DFT results

We ran transition-state theory on optB88-vdW//r²SCAN+rVV10 (no better than guessing on published processes) on the initial uptake of MoCl5 after the inhibitor benzotriazole (100 Pa; a layer with a one-molecule gap in each cell wherever it stays) on bare Mo(110) versus amorphous Si3N4 with 4.3 NH2 and 4.3 NH per nm² (precursor at 10 Pa) (remark: r2SCAN+rVV10 missed its lab check on sticking probabilities; first steps on ideal surfaces, not a film's selectivity; one patch of a glass that a learned potential made; the slab has a lower form; this approach missed its lab check on selectivity; uptake on Mo(110) may be too high; uptake on Si3N4 is rough) and found that its log10 of the uptake rate on Mo(110) over that on Si3N4 (250 °C) is 0.0, its log10 of the uptake rate on Mo(110) over that on Si3N4 (400 °C) is 0.2 and its log10 of the uptake rate on Mo(110) over that on Si3N4 (550 °C) is 0.8.